Calculated properties

vdW-DF-cx gives AgIn<sub>5</sub> (No. 65) (remark: doubtful: it includes the strain energy of another functional's geometry) a formation energy per atom of 0.0 eV/atom.

DFT (LDA) predicts that RbKP<sub>6</sub> (No. 125) (remark: doubtful: it includes the strain energy of another functional's geometry) has a formation energy per atom of 0.2 eV/atom.

PBEsol+D3(BJ) predicts that Rb<sub>2</sub>Sb<sub>2</sub>SSe<sub>3</sub> (No. 1) (remark: doubtful: it includes the strain energy of another functional's geometry) has a formation energy per atom of -0.7 eV/atom.

r2SCAN+rVV10 gives Pt<sub>5</sub>Au (No. 123) (remark: doubtful: it includes the strain energy of another functional's geometry) a formation energy per atom of 0.0 eV/atom.

PET-OMat-S (machine-learned potential) predicts that Rb<sub>2</sub>LiAgBr<sub>2</sub>Cl<sub>2</sub> (No. 25) has a formation energy per atom of -1.6 eV/atom.

HSE06+D3(BJ) gives C<sub>6</sub>Br<sub>4</sub>F<sub>8</sub>N<sub>2</sub>O<sub>6</sub> (No. 2) a formation energy per atom of -0.7 eV/atom.

hybrid DFT (HSE06) predicts that LuLiSn<sub>2</sub> (No. 129) has a formation energy per atom of -0.4 eV/atom.

PET-OMAD-S (machine-learned potential) predicts that NaLiNb<sub>2</sub>S<sub>4</sub> (No. 164) has a formation energy per atom of -1.4 eV/atom.

WC predicts that In<sub>3</sub>Al<sub>2</sub>N<sub>3</sub>Sb<sub>2</sub> (No. 44) (remark: doubtful: it includes the strain energy of another functional's geometry) has a formation energy per atom of -0.1 eV/atom.

DFT (PBEsol) predicts that PbSnSe<sub>3</sub> (No. 38) (remark: doubtful: the cells may differ in a second way, such as a distortion that only some of them made, so their differences needn't come from the stated change) has a formation energy per atom of -0.3 eV/atom.

RPA@r2SCAN gives TiSiC<sub>2</sub> (No. 160) a formation energy per atom of 0.4 eV/atom.

hybrid DFT (HSE06) gives Sc<sub>3</sub>TlO (No. 221) a formation energy per atom of -1.5 eV/atom.